At the DFT-r2SCAN level, orthorhombic NaCN (space group Pnma) shows a volume of 26 Å^3/atom. According to HSE03, Bi substituting for Se (site 3 of 3) in WMoSSe3 (space group P2/m) (1 in 12) (remark: doubtful) has a total spin moment per cell of 0.253 μ_B and a largest atomic spin magnetic moment of 0.112 μ_B. At the DFT-r2SCAN level, hexagonal Fe$_{3}$V$_{2}$Si (space group P6$_{3}$/mmc) shows a net magnetic moment μ of 1.0 Bohr magnetons per atom. At the DFT-r2SCAN level, a Li-for-Cu substitution (next to 10 Cu and 2 Rh) in tetragonal Cu$_{8}$Rh (space group I4/mmm) (substitution level 1/24) shows a mean density of states in a window of roughly ±0.4 eV centred on E$_{F}$ of 0.422 states/eV per atom. According to BLYP, WIr2Pd (space group P-6m2) (under +0.75% of biaxial strain in the (0001) plane) has a mean density of states in a window of roughly ±0.4 eV centred on E$_{F}$ of 0.736 states/eV per atom. At the DFT-HSE06 level, tetragonal Al$_{2}$RhZr (space group P4/mmm) shows a mean density of states in a window of roughly ±0.4 eV centred on E$_{F}$ of 0.442 states/eV per atom. At the DFT-PBEsol level, hexagonal Bi$_{2}$Ge$_{3}$O$_{9}$ (space group P6$_{3}$/m) (remark: doubtful: it includes the strain energy of another functional's geometry) shows a formation energy from the elements of -1.4 eV/atom. At the DFT-HSE06 level, tetragonal ordered Ga$_{0.4}$Al$_{0.6}$P (space group I$\bar{4}$m2) shows an a of 3.872 Å and a unit cell dimension c of 27.33 Å. According to HISS, rhombohedral TlRuF$_{6}$(11$\bar{2}$0) surface (space group R$\bar{3}$m) (15.5 Å thin film) has a net magnetic moment μ of 0.4 Bohr magnetons per atom. At the MACE-MPA-0 (machine-learned potential) level, trigonal Ga$_{6}$Ni$_{2}$Co (space group P$\bar{3}$m1) shows a bulk modulus B of 97 GPa. At the LAK level, MgPb6S7 (space group C2/m) (remark: doubtful: it includes the strain energy of another functional's geometry) shows a formation energy from the elements of -0.9 eV/atom. At the optB86b-vdW level, Sn substituting for Se (site 4 of 4) in 6R-TaSe2 (space group R3m) (6.25% Sn) (remark: doubtful: the cells may differ in a second way, such as a distortion that only some of them made, so their differences needn't come from the stated change) shows a mean density of states in a window of roughly ±0.4 eV centred on E$_{F}$ of 0.558 states/eV per atom. At the DFT-r2SCAN level, a neutral P-on-Nb antisite (site 2 of 5) in Ta3Nb5P8 (space group Cm) (32-atom cell) shows a mean radial displacement of the defect's first coordination shell (positive outward) of 0.011 Å and a largest host-atom relaxation distance of 0.100 Å. According to DFT-PBEsol, orthorhombic Ru$_{2}$GdB$_{2}$(010) surface (space group Fddd) (4.4 Å thin film) has a mean NN distance of 2.110 Å, a z$_{max}$ − z$_{min}$ of the slab's atomic positions of 2.736 Å and a separation of the closest pair of atoms of 1.963 Å. According to DFT-r2SCAN, tetragonal Ni$_{2}$CoV$_{3}$ (space group P4/mmm) has a volume of 12 Å^3/atom. At the DFT-r2SCAN level, Al substituting for Si in a sheet of SiTe (1 in 18) (remark: doubtful) shows a work function Φ of 4.6 eV.